Q: What does ωB97M(2)//PBE0-D3(BJ) give for the gas-phase reaction Al(CH3CH(CH2)CH3)2(CH3) → Al(CH3CH(CH2)CH3)(CH3) + CH3CH(CH2)CH3 (remark: not checked against measurements)?
A: The molar reaction enthalpy at 298 K is 335.5 kJ/mol.

Q: What does PBEsol + transition-state theory with r2SCAN vibrations give for V_Ru at the Al-terminated (001) surface of Os₂Al₃-type Ru₂Al₃ (ideal cut, lowest-energy termination) (remark: the same calculation in r2SCAN missed its lab check on pure metals' adatoms; uses lower magnetic states in which it wasn't relaxed)?
A: The log₁₀(Dd / cm² s⁻¹) at 300 °C is -28.2, the lg(δD) for surface mass transport, δD in cm³/s, T = 100 °C, stoichiometric crystal is -70.5, the lg(δD) for surface mass transport, δD in cm³/s, T = 300 °C, stoichiometric crystal is -48.7 and the lg(δD) for surface mass transport, δD in cm³/s, T = 400 °C, stoichiometric crystal is -42.7.

Task: estimate the HSE06 result for interstitial Mo in diamond cubic Si (Fd-3m) (charge +1, spin 1/2, about C3v symmetry, nucleus: Si with 4 Si at 2.35 to 2.46 Å and 1 Mo at 2.72 Å, 2.72 Å from the atom with the most spin, mean of 3 alike) (remark: sensitive to the k-mesh; the isotropic part lacks core polarization).
Answer: isotropic hyperfine interaction with the ²⁹Si nucleus -9.97 MHz and A_dip(²⁹Si) (A∥ = A_iso + 2A_dip) -9.93 MHz

Q: What does r2SCAN give for an O atom (bonded to 1 In and 2 Ga at 1.87 to 2.21 Å) in amorphous In-Ga oxide (In:Ga = 1:2) (defect-free, quenched sample 2) (remark: such values missed their lab check; a learned potential made the glass)?
A: The NQCC C_Q for ¹⁷O is 4.22 MHz and the asymmetry ηQ of the quadrupole coupling tensor is 0.54.